First-principles data

Calculations on cubic Co11PbSi4 (Pm-3m, no. 221) with PBEsol+DMFT yield a long-time d-shell moment in the paramagnet (maximum over sites) of 1.602 Bohr magnetons and a largest instantaneous d-electron local moment of 1.840 Bohr magnetons.
With PBEsol, we obtain for Br substituting for I in a sheet of La2GeI2 (1 in 14) (remark: doubtful: the result may have an error that comes from the set-up or the analysis) a VBM depth below vacuum of 4.82 eV.
With r²SCAN+rVV10, we obtain for the point defect Vac_N^{0} in monoclinic NiN2S2 (C2/m, no. 12) (35-atom simulation cell) (remark: doubtful: the moment doesn't fit the electron count, so bands are partly filled on this k-mesh) a total spin moment per cell of 0.556 Bohr magnetons and a max. atomic spin moment m_s of 0.118 Bohr magnetons.
Calculations on the (010) surface plane of monoclinic Ti4Mo3 (Cm, no. 8) (4.7 Å thin film) with EAM (force field) yield an E_surf of 1.92 J/m2.